According to DFT (LDA), Tl3Al3P3SbAs2 (P31m) (at 8 GPa) has a calculated energy gap of 0.4 eV. According to DFT-PBE, RuV2NbO8 (C2/m) has a ΔHf of -2.1 eV/atom.